Formula & Space group & Functional & Remark & ΔH$_{f}$ [eV atom⁻¹] \\
\hline
K$_{2}$TaNbO$_{6}$ & Imm2, orthorhombic & RPA@r2SCAN & - & -2.79 \\
Be2Zn4S2TeSe3 & C2 & r2SCAN+D3(BJ) & doubtful: it includes the strain energy of another functional's geometry & -0.83 \\